[rMS-RPBEl] Al₆CuAgIr₂ (P3m1), with the lattice vectors of Ni₂AgCuAl₆: DOS near EF (about ±0.2 eV) = 0.249 states/eV per atom
[GGA-PBEsol] RuNb₈ (I4/mmm), +1% [100] uniaxial strain: cell volume per atom = 17.0 Å³ per atom
[MACE-MPA-0 (machine-learned potential)] Co4AgFe (Pmm2): Voigt–Reuss–Hill shear modulus = 59.80 GPa, VRH Young's modulus = 158.4 GPa, Hill-averaged Poisson ratio = 0.324, polycrystalline longitudinal sound velocity = 5.087 km/s, polycrystalline transverse sound velocity = 2.594 km/s, elastic-constant Debye temperature TD = 373.5 K
[r2SCAN+D3(BJ)] germanium tetrahydride (GeH₄) (I4̄3m): enthalpy of formation = 0.11 eV atom⁻¹